DFT results

m-HfO2 (space group P21/c) with substitutional Gd at 12.5% of cation sites and F at 6.25% of anion sites (unstressed, disorder represented by a single Hf28Gd4O60F4 quasirandom cell) was studied in r2SCAN+rVV10, where its monoclinic angle equals 99.1 degrees and its volume per cation site equals 35.37 Å³.